Computed values

| Compound | Space group | System | Functional | Remark | Result |
|---|---|---|---|---|---|
| MnFeAl2Sn2 | P-4m2 | -3.6% biaxial strain in the (001) plane | LDA | - | electronic density of states near the Fermi level (within about 0.2 eV) 0.721 states/eV per atom; near-EF spin polarization -52.04 %; maximum spin magnetic moment on a single atom 1.951 μB |
| Mn2Nb2TaSc | Imm2, No. 44 | - | PBE | - | electronic density of states near the Fermi level (within about 0.2 eV) 0.717 states/eV per atom |
| MoTiN2 | P-6m2, No. 187 | using the ZrMoN2 cell parameters | SCAN | - | electronic density of states near the Fermi level (within about 0.2 eV) 0.188 states/eV per atom; mean Fermi speed 2.136 10⁵ m/s |
| Cu5Ni4Co | P-6m2, No. 187 | +3% equibiaxial strain in (0001) | PBEsol | doubtful | electronic density of states near the Fermi level (within about 0.2 eV) 0.959 states/eV per atom; maximum spin magnetic moment on a single atom 1.661 μB; strain-induced change in total energy 21.97 meV atom⁻¹ |
| InAlPSb | R3m | - | r2SCAN+rVV10 | - | electronic density of states near the Fermi level (within about 0.2 eV) 0.393 states/eV per atom |
| rutile NbO2 | P42/mnm | at 9 GPa | PBEsol | - | electronic density of states near the Fermi level (within about 0.2 eV) 0.472 states/eV per atom |
| Ni3PtSiGe3 | Pm, No. 6 | - | r2SCAN | - | electronic density of states near the Fermi level (within about 0.2 eV) 0.317 states/eV per atom |
| FeCa2O3Cl | - | two-dimensional crystal, biaxial strain ε∥ = -1% | PBE | - | electronic density of states near the Fermi level (within about 0.2 eV) 0.395 states/eV per atom; near-EF spin polarization -73.29 %; maximum spin magnetic moment on a single atom 3.405 μB; mean normal membrane stress (tension positive) -2.866 N/m |